First-principles data

NiAuPd3Al in P-6m2 by EAM (force field) -> atomic volume 15 Å³ per atom
Cu in Fm-3m by DFT (LDA) -> bulk modulus B0 187 GPa; vs experiment: bulk modulus = 140 GPa (cold-drawn)